Simulation summary

crystal & symmetry & method & result \\
\hline
AlCo$_2$Ir$_2$V$_2$Zn & P-4m2, #115 & DFT (r2SCAN) & real part of the relative permittivity at 633 nm 23; imaginary part of the relative permittivity at 633 nm 27 \\
SrV2O6 & C2/m & DFT (r2SCAN) & hole effective mass at 5 degrees from the crystallographic a direction 1.1 m_0; hole effective mass m$_h$* at 5° from the (001) normal 2.8 m_0; hole mass along the b-axis 6.3 m_0 \\